Computed values

Calculations on Mo single atom on pristine 1T-phase PtSe2 monolayer, free-standing (at the site with the largest binding energy) with r²SCAN+rVV10 yield an out-of-plane distance from the center plane of the sheet of 0.42 Å, a Bader partial charge of molybdenum of 1.27 e, an atomic moment of molybdenum by Hirshfeld analysis of 1.41 μ_B, a net spin moment of 2 μ_B, a shortest Mo-Se distance of 2.40 Å and a shortest Mo-Pt distance of 2.54 Å. With r²SCAN+rVV10, we obtain for single Pt atom on free-standing monolayer 1H-MoS2 with a single Mo vacancy (transition-state structure for through-plane migration across the sheet) an out-of-plane distance from the center plane of the sheet of 0.52 Å, a Bader partial charge of platinum of 0.19 e, an atomic moment of platinum by Hirshfeld analysis of 0.00 μ_B, a net spin moment of 0 μ_B, a shortest Pt-S distance of 2.27 Å and a deformation energy of the sheet of 0.22 eV. Calculations on Co single atom on pristine 1T-phase SnS2 monolayer, free-standing (transition-state structure for through-plane migration across the sheet) with r²SCAN+rVV10 yield an out-of-plane distance from the center plane of the sheet of 0.61 Å, a Bader partial charge of cobalt of 0.17 e, an atomic moment of cobalt by Hirshfeld analysis of 1.09 μ_B, a net spin moment of 1 μ_B, a shortest Co-S distance of 1.96 Å and a shortest Co-Sn distance of 2.40 Å. With r²SCAN+rVV10, we obtain for a single Pd atom on free-standing graphene with a mono-H-terminated divacancy (4 rim atoms, one H each) (relaxed adsorption geometry) (remark: this method missed its lab check) an out-of-plane distance from the center plane of the sheet of 2.22 Å.